Simulation summary

r2SCANh gives orthorhombic Re3SnAs6 [Cmce] a formation energy per atom of -0.13 eV/atom.